| Crystal | Symmetry | Case | Functional | Remark | Result |
|---|---|---|---|---|---|
| amorphous In-Ga-Zn oxide (In:Ga:Zn = 1:3:2) | - | Zn atom (bonded to 4 O; to 5 O without the defect; 2.53 Å from the defect) at an O vacancy (charge +2; the missing O was bonded to 2 In, 1 Ga and 1 Zn; nearest metals Ga at 2.1 Å, In at 2.3 Å, Zn at 2.5 Å, In at 2.7 Å and Ga at 3.6 Å) | LAK on r2SCAN geometries | such values missed their lab check; a learned potential made the glass; includes a lasting rearrangement of the glass | C_Q (e²qQ/h) of ⁶⁷Zn 31.1 MHz |
| gaseous WCl5(PMe3)⁺ | - | singlet, cation of: pentachloro(trimethylphosphine)tungsten | ωB97X-D3(BJ) | - | Hirshfeld charge on W 0.54 e; minimum Hirshfeld charge on a single Cl atom -0.03 e; highest Hirshfeld charge on any Cl atom 0.02 e; Hirshfeld charge on the trimethylphosphine ligand 0.48 e |
| diffusion of the Ti self-interstitial in bulk C54 TiSi2 | - | - | rev-vdW-DF2 | the same calculation in r2SCAN missed its lab check; a path might leave an antisite behind | diffusion barrier 1.02 eV |
| polar dissociation of an isolated SbFCl molecule to SbCl⁺ and F⁻ by electron impact | - | - | B2GP-PLYP-D3(BJ)//ωB97X-D3(BJ) | not checked against measurements | 0 K thermochemical threshold energy 9.31 eV |
| amorphous indium gallium zinc oxide with an atomic ratio of In:Ga:Zn = 2:1:1 | - | O atom (bonded to 1 In, 1 Ga and 1 Zn; to 2 In, 1 Ga and 1 Zn without the defect; 2.76 Å from the defect) at interstitial H (charge -1; as H on metal; nearest metals In at 1.8 Å, Zn at 2.0 Å, In at 2.8 Å, In at 2.9 Å and Ga at 2.9 Å) | DFT-r2SCAN | not checked against measurements; a learned potential made the glass; usually not the lowest form at this charge; without the cell's charged background, about 0.2 eV higher per unit of positive charge; with the core hole its sign may differ | initial-state O 1s binding energy relative to the average for oxygen in the defect-free film -0.14 eV; initial-state O 1s core-level binding energy shift relative to the same atom in the defect-free structure -0.37 eV |
| clean NiAl(110) | - | C atom (bonded to 3 H and N; one of 2 alike) of intact adsorbed HNMe2, surface coverage 1.08 nm⁻² | PBEsol ΔSCF on r2SCAN+rVV10 geometries | not checked against measurements; the hole is probably overscreened in this small cell | core-level C 1s binding-energy shift (relative to C bonded to 3 H and N in gaseous HNMe2, after adding the adsorbate-free surface's work function) -0.60 eV |
| SiO2(101) surface (α-cristobalite) bearing 4.9 OH/nm² as single silanols | - | reaction O-H* + SiMe3(NC4H8) → O-SiMe3* + pyrrolidine (first ligand exchange), 1.63 nm² surface cell | rev-vdW-DF2//r2SCAN+rVV10 | r2SCAN+rVV10 missed its lab check on barriers; a higher saddle may lie on the way; a lower path may exist; the by-product is still bonded | reverse activation energy from the adsorbed products -0.02 eV |
| gas-phase silylation reaction TaBr5 + SiH2Cl2 → Ta(SiHCl2)Br4 + HBr | - | - | transition-state theory with Eckart tunneling on r2SCAN-D4//ωB97X-D3(BJ) | not checked against measurements | log10 of the high-pressure-limit rate constant (cm³ molecule⁻¹ s⁻¹) at 100 °C -33.8; log10 of the high-pressure-limit rate constant (cm³ molecule⁻¹ s⁻¹) at 200 °C -29.8; log10 of the high-pressure-limit rate constant (cm³ molecule⁻¹ s⁻¹) at 300 °C -27.1; log10 of the high-pressure-limit rate constant (cm³ molecule⁻¹ s⁻¹) at 400 °C -25.2 |
| α-Al2O3 | - | Ge replacing Al complexed with N replacing O, charge 0, atom: Al with 1 N at 1.85 Å and 5 O at 1.87 to 2.00 Å, 1.9 Å from the defect | DFT-r2SCAN | - | ground-state Bader charge of Al 2.51 e; change in Al Bader charge relative to the perfect crystal -0.01 e |
| Bi (single atom) / free-standing pristine 1L 1H-MoSe2 | - | - | RPBE on r2SCAN+rVV10 geometries | not checked against measurements; assumes that the spin changes freely | penetration barrier through the sheet from the landing site 6.00 eV |
| c-BN | - | H interstitial defect, lowest-energy configuration for each charge state | DFT-HSE06 | not checked against measurements | change in defect formation energy at -1.5% volumetric strain under hydrostatic deformation, charge state +1, Fermi level at the VBM 152 meV; change in defect formation energy at +1.5% volumetric strain under hydrostatic deformation, charge state +1, Fermi level at the VBM -153 meV; change in defect formation energy at -2% biaxial strain in the (001) plane, most favorable orientation, charge state +1, Fermi level at the VBM 350 meV; change in defect formation energy at +2% biaxial strain in the (001) plane, most favorable orientation, charge state +1, Fermi level at the VBM -177 meV; ΔE_form (-1% strain, uniaxial stress ∥ [110], q = +1, EF at VBM, most stable orientation) 78 meV; ΔE_form (+1% strain, uniaxial stress ∥ [110], q = +1, EF at VBM, most stable orientation) -109 meV |
| self-trapped holes (a peroxide at charge +2) in amorphous In-Ga-Zn oxide (In:Ga:Zn = 4:2:3) | - | mean over sites at the top of the valence band | HISS | a learned potential made the glass; not checked against measurements, and a related check on crystals missed | charge-state transition level (2+/0) under the CBM 1.90 eV; charge-state transition level (2+/0) referenced to the VBM 1.22 eV |
| bare Ru(0001) | - | one impact of a neutral 15 eV Ar atom, incident along the normal, aimed at a point 0.1 Å from the middle of the widest gap between the top atoms, on a line that passes 1.46 Å from Ru at the top and 1.58 Å from Ru at the top, slab at 0 K, at the moment of the greatest force on the projectile | r2SCAN molecular dynamics | one trajectory, not a mean | F_projectile 19.4 eV/Å; distance r from the incident particle to the nearest Ru atom 1.83 Å; depth of the incident particle beneath the highest host atom (negative when above) -0.94 Å; instantaneous projectile kinetic energy 3.06 eV |
| S in place of one Si atom 4.4 Å below the Co/Si-terminated CoSi(100) surface | - | - | r2SCAN+rVV10 on rescaled rev-vdW-DF2 geometries | the same calculation in rev-vdW-DF2 missed its lab check on pure metals; the slab may have a lower magnetic state; the clean slab may be magnetic | reaction energy for substituting S for Si, consuming H2S(g) and releasing H2(g) and Si(s) 2.25 eV |
| Ge-site-doped SiGe (F-43m) with 7.3×10²⁰ In atoms per cm³ (3.12% of that sublattice) | - | non-SOC calculation, ordered alloy host at its undoped r2SCAN lattice constants, periodic neutral impurity array | LAK on r2SCAN geometries | the same calculation in HSE06 missed its lab check | calculated doping-induced band gap change between the host-like band edges -0.115 eV |
| an isolated pair of neutral Ga and Re atoms | - | lowest electronic state found, relative to the separate atoms | scalar-relativistic CCSD(T) | not checked against measurements; lacks spin-orbit coupling, which matters here | interaction potential at an internuclear distance of 1 Å 174.9 eV; interaction potential at an internuclear distance of 1.1 Å 110.7 eV; interaction potential at an internuclear distance of 1.2 Å 71.11 eV; interaction potential at an internuclear distance of 1.3 Å 46.19 eV; interaction potential at an internuclear distance of 1.5 Å 19.00 eV; interaction potential at an internuclear distance of 1.6 Å 11.74 eV |
| zinc-blende SiC (3C, F-43m) containing 7.6×10²⁰ Te atoms/cm³ in place of 1.56% of the Si atoms | - | periodic dopants in charge state q = 0, undoped lattice parameters from r2SCAN, w/o SOC | DFT-r2SCAN | not checked against measurements | EF relative to the CB edge (undoped host, rigid bands, equal number of added electrons) 0.643 eV; DOS at the Fermi level in the rigid-band approximation (undoped host, same electron density) 4e+21 per eV per cm³ |
| zinc-blende Si0.5Ge0.5 | - | B replacing Si complexed with the Si vacancy, an ordered alloy, charge -1, spin 1, about Cs symmetry, nucleus: Ge with 3 Si at 2.42 to 2.43 Å, 3.54 Å from the atom with the most spin, mean of 2 alike | PBEsol on HSE06 geometries | - | spin-up minus spin-down electron count in the atom's Voronoi cell 0.240 electrons |
| C11b WSi2(110) / about 10 Å of melt-quenched TaN / C11b WSi2(110) junction | - | lowest-energy of 3 small samples, layers listed bottom to top, close-packed rows parallel | DFT-PBEsol | the same calculation in r2SCAN missed its lab check; a learned potential made the glass | rigid work of separation at the weakest rigid cut 4.24 J/m2; relaxed work of separation at the weakest unrelaxed cut 3.50 J/m2; rigid work of separation (between the lower WSi2 and the TaN) 4.72 J/m²; rigid work of separation (between the TaN and the upper WSi2) 4.24 J/m² |
| fault with slip vector ½ × 1/6[11-2] on (111) in a random fcc Ag0.25Au0.75 alloy | - | in the absence of segregation | DFT-r2SCAN | rough | normal expansion of the fault 0.08 Å |
| pair of neutral K and Os atoms in vacuum | - | pair energy minus the sum of the isolated-atom energies, lowest state found | scalar-relativistic Hartree-Fock | not checked against measurements; lacks spin-orbit coupling, which matters here | interaction potential at an internuclear distance of 1 Å 147.8 eV; interaction potential at an internuclear distance of 1.1 Å 95.78 eV; interaction potential at an internuclear distance of 1.2 Å 63.66 eV; interaction potential at an internuclear distance of 1.3 Å 43.09 eV; interaction potential at an internuclear distance of 1.4 Å 29.38 eV; interaction potential at an internuclear distance of 1.5 Å 20.09 eV |
| Ge(111) surface with its remaining dangling bonds terminated by H | - | reaction CH3* + H* → CH4(g) (recombinative desorption) at two neighbouring top atoms (Ge-CH3 and Ge-H), 1.25 nm² surface cell | rev-vdW-DF2//r2SCAN+rVV10 | r2SCAN+rVV10 missed its lab check on barriers | forward reaction barrier, Ea,fwd 2.30 eV; reverse activation energy from the adsorbed products 1.57 eV |
| the aqueous cleavage of the Ge-O bond of GeH2(SiH3)-OH (a cluster model of SiGe) by acid hydrolysis with H3O⁺ | - | 3 further explicit waters, etchant at 1 mol/L, associative path | PBE0-D3(BJ)/SMD//B3LYP-D4 | this method missed its lab check; the change with temperature is unreliable | base-10 logarithm of the per-bond Eyring rate in s⁻¹ at 80 °C and an etchant concentration of 1 mol L⁻¹ 6.7; base-10 logarithm of the per-bond Eyring rate in s⁻¹ at 160 °C and an etchant concentration of 1 mol L⁻¹ 6.1 |
| NbB2 (niobium boride) | P6/mmm | Co diffusing by the vacancy mechanism, substitutional on the Nb site, paired with V_Nb | PBEsol on r2SCAN geometries | the same calculation in r2SCAN missed its lab check; an upper bound; a lower path may be missing | activation energy of diffusion at a fixed vacancy concentration 4.98 eV |